{"formula": "TiS (titanium(II) sulfide)", "sg": "P-6m2, #187", "xc": "r2SCAN", "pressure dependence ∂νi/∂P of the highest-frequency vibration [cm-1/GPa]": 3.8, "mode gamma of the highest-energy phonon": 1.46, "lowest mode Grüneisen parameter γi, excluding modes below 50 cm-1": 1.46, "incompressibility [GPa]": 147}
{"formula": "CdBeS2", "sg": "I-42d", "xc": "r2SCAN", "pressure dependence ∂νi/∂P of the highest-frequency vibration [cm-1/GPa]": 11.0, "mode gamma of the highest-energy phonon": 1.59, "lowest mode Grüneisen parameter γi, excluding modes below 50 cm-1": -0.7, "incompressibility [GPa]": 76}
{"formula": "pyrochlore gadolinium ruthenate", "xc": "r2SCAN", "pressure dependence ∂νi/∂P of the highest-frequency vibration [cm-1/GPa]": 5.2, "mode gamma of the highest-energy phonon": 1.57, "lowest mode Grüneisen parameter γi, excluding modes below 50 cm-1": 0.39, "incompressibility [GPa]": 206}
{"formula": "Al4C4Hf", "sg": "P-3m1, #164", "xc": "r2SCAN", "pressure dependence ∂νi/∂P of the highest-frequency vibration [cm-1/GPa]": 5.8, "mode gamma of the highest-energy phonon": 1.24, "lowest mode Grüneisen parameter γi, excluding modes below 50 cm-1": 0.4, "incompressibility [GPa]": 188}
{"formula": "FeIr3", "sg": "Pm-3m", "xc": "r2SCAN", "pressure dependence ∂νi/∂P of the highest-frequency vibration [cm-1/GPa]": 1.9, "mode gamma of the highest-energy phonon": 3.15, "lowest mode Grüneisen parameter γi, excluding modes below 50 cm-1": 3.15, "incompressibility [GPa]": 305}
{"formula": "Au2F8Ni", "sg": "P21/c, #14", "xc": "r2SCAN+U", "pressure dependence ∂νi/∂P of the highest-frequency vibration [cm-1/GPa]": 3.5, "mode gamma of the highest-energy phonon": 0.14, "lowest mode Grüneisen parameter γi, excluding modes below 50 cm-1": 0.06, "incompressibility [GPa]": 26}
{"formula": "Cd3MgSe4", "sg": "P-43m, #215", "xc": "r2SCAN+rVV10", "pressure dependence ∂νi/∂P of the highest-frequency vibration [cm-1/GPa]": 9.5, "mode gamma of the highest-energy phonon": 1.79, "lowest mode Grüneisen parameter γi, excluding modes below 50 cm-1": -2.7, "incompressibility [GPa]": 53}
{"formula": "Ag3Sb", "sg": "Pmmn, #59", "xc": "r2SCAN", "pressure dependence ∂νi/∂P of the highest-frequency vibration [cm-1/GPa]": 4.5, "mode gamma of the highest-energy phonon": 2.80, "lowest mode Grüneisen parameter γi, excluding modes below 50 cm-1": 2.3, "incompressibility [GPa]": 83}